CaO3Sr2 (P-3m1), (10-10) surface, film 9.2 angstroms in thickness by DFT-PBEsol → EA 2.07 eV
AgBiSe3Sr (P2_1/m), (010) surface, film 10.4 angstroms in thickness by HISS+SOC → EA 4.13 eV
Cr2O6Re (P4_2/mnm), (100) surface, film 9.0 angstroms in thickness by DFT-HSE06 → EA 5.96 eV
Ba2CaFeO6 (Fm-3m), (110) surface, film 11.5 angstroms in thickness by DFT-HSE06 (remark: doubtful) → EA 4.36 eV